[r2SCAN] amorphous indium-gallium oxide (1:2 In:Ga), O atom (bonded to 3 Ga at 1.85 to 2.02 Å), defect-free, quenched sample 5 (remark: such values missed their lab check; a learned potential made the glass): quadrupole coupling C_Q of ¹⁷O = 5.17 MHz, field-gradient asymmetry η = 0.46
[r2SCAN] amorphous indium-zinc oxide (2:1 In:Zn), O atom (bonded to 3 In at 2.09 to 2.17 Å), defect-free, quenched sample 3 (remark: such values missed their lab check; a learned potential made the glass): quadrupole coupling C_Q of ¹⁷O = -4.43 MHz, field-gradient asymmetry η = 0.75
[LAK on r2SCAN geometries] amorphous indium-gallium oxide (1:5 In:Ga), O atom (bonded to 3 In and 1 Ga; 2.68 Å from the defect) at interstitial H (charge -1; as H on metal; nearest metals Ga at 1.5 Å, In at 2.2 Å, Ga at 2.7 Å, Ga at 3.1 Å and Ga at 3.2 Å) (remark: such values missed their lab check; a learned potential made the glass; usually not the lowest form at this charge): quadrupole coupling C_Q of ¹⁷O = 2.86 MHz
[LAK on r2SCAN geometries] amorphous In-Ga oxide (In:Ga = 2:1), O atom (bonded to 2 In and 1 Ga; 2.96 Å from the defect) at an O vacancy holding two H (charge +2; as one H on metal and a hydroxyl; the missing O was bonded to 2 In and 1 Ga; nearest metals Ga at 1.9 Å, In at 2.2 Å, In at 2.2 Å, In at 3.4 Å and In at 3.7 Å) (remark: such values missed their lab check; a learned potential made the glass): quadrupole coupling C_Q of ¹⁷O = 4.30 MHz
[LAK on r2SCAN geometries] amorphous In-Ga-Zn-O (In:Ga:Zn = 1:4:1), O atom (bonded to 1 In, 1 Ga and 1 Zn; 2.82 Å from the defect) at an O vacancy (charge +2; the missing O was bonded to 1 In and 2 Ga; nearest metals Ga at 2.6 Å, In at 2.6 Å, Ga at 2.8 Å, Ga at 3.0 Å and Ga at 3.2 Å) (remark: such values missed their lab check; a learned potential made the glass): quadrupole coupling C_Q of ¹⁷O = 5.98 MHz
[r2SCAN] amorphous gallium-zinc oxide (2:1 Ga:Zn), O atom (bonded to 3 Ga and 1 Zn at 1.88 to 2.18 Å), defect-free, quenched sample 5 (remark: such values missed their lab check; a learned potential made the glass): quadrupole coupling C_Q of ¹⁷O = -2.69 MHz, field-gradient asymmetry η = 0.50
[HSE06 on r2SCAN geometries] non-crystalline InGaZnO4 formed by cooling at 270 kelvin per picosecond, O atom (bonded to 2 In and 1 Ga; 1.76 Å from the defect) at interstitial H (charge +1; as a hydroxyl; nearest metals Zn at 2.3 Å, Zn at 2.5 Å, Ga at 2.7 Å, Ga at 3.0 Å and In at 3.0 Å) (remark: such values missed their lab check; a learned potential made the glass): quadrupole coupling C_Q of ¹⁷O = 4.28 MHz
[LAK on r2SCAN geometries] amorphous In-Ga-Zn-O (In:Ga:Zn = 2:1:3), O atom (bonded to 2 In and 2 Zn; 3.88 Å from the defect) at interstitial H (charge -1; as a hydroxyl; nearest metals Ga at 2.3 Å, In at 2.7 Å, Zn at 2.7 Å, In at 2.9 Å and In at 3.0 Å) (remark: such values missed their lab check; a learned potential made the glass; the structure isn't a minimum in HSE06; it may ionize in a larger cell; metals trap two of the electrons, and in HSE06 such forms are almost never as stable as charge +1; the sign means little, as η is near 1): quadrupole coupling C_Q of ¹⁷O = -1.99 MHz